Q: What does DFT (PBEsol) give for Co₉ZnGa₂ (P4/mmm) (-4.5% biaxial strain in the (001) plane)?
A: The D(E) averaged from about 0.4 eV below to about 0.4 eV above E_F is 1.414 states/eV per atom, the degree of spin polarisation around E_F is -67.90 %, the largest local magnetic moment (spin contribution) is 1.538 Bohr magnetons and the average in-plane stress (tensile positive) is -9.291 GPa.

Q: What does DFT (r2SCAN) give for FePdB2 (Imma) (no spin)?
A: The D(E) averaged from about 0.4 eV below to about 0.4 eV above E_F is 0.587 states/eV per atom.

Task: estimate the DFT-LDA result for Mo₄Mn₅CrFe₂ (C2/m).
Answer: D(E) averaged from about 0.4 eV below to about 0.4 eV above E_F 1.207 states/eV per atom

Task: estimate the DFT (PBEsol) result for Pd12CoSn3 (P4/mmm).
Answer: D(E) averaged from about 0.4 eV below to about 0.4 eV above E_F 0.744 states/eV per atom, degree of spin polarisation around E_F -26.39 % and largest local magnetic moment (spin contribution) 2.138 Bohr magnetons

Q: What does DFT (PBEsol) give for Ta₃MoN₂ (P3m1)?
A: The D(E) averaged from about 0.4 eV below to about 0.4 eV above E_F is 0.503 states/eV per atom.

Q: What does DFT (r2SCAN) give for B₅Al₃PSb₇ (Pmm2) (-0.8% uniaxial strain along [100])?
A: The D(E) averaged from about 0.4 eV below to about 0.4 eV above E_F is 0.065 states/eV per atom, the strain energy is 0.607 meV atom⁻¹ and the uniaxial stress σ (positive in tension) is -1.066 GPa.

Q: What does AM05 give for ordered NbAs₀.₅P₀.₅ (Cm) (+3% uniaxial strain along [001])?
A: The D(E) averaged from about 0.4 eV below to about 0.4 eV above E_F is 0.291 states/eV per atom.

Q: What does PBEsol+SOC give for Ni₂P (I4/mcm)?
A: The D(E) averaged from about 0.4 eV below to about 0.4 eV above E_F is 0.596 states/eV per atom.

Task: estimate the MVS result for Ag₆BiSbTe₄Se₄ (P1).
Answer: D(E) averaged from about 0.4 eV below to about 0.4 eV above E_F 0.295 states/eV per atom

Q: What does DFT (PBEsol) give for AgSbH₆ (P4/mmm) (P4/mmm order with 33% unlike pairs)?
A: The D(E) averaged from about 0.4 eV below to about 0.4 eV above E_F is 0.145 states/eV per atom and the relative energy E_rel (reference: Fm-3m ordering) is 68.21 meV atom⁻¹.

Q: What does DFT-LDA give for Nb₄Mn₄Ni₄Tl₃Ga (P-43m) (remark: not the ground state)?
A: The D(E) averaged from about 0.4 eV below to about 0.4 eV above E_F is 1.046 states/eV per atom and the largest local magnetic moment (spin contribution) is 0.000 Bohr magnetons.

Task: estimate the DFT-LDA result for Ti4SnSe10 (P-3m1).
Answer: D(E) averaged from about 0.4 eV below to about 0.4 eV above E_F 0.366 states/eV per atom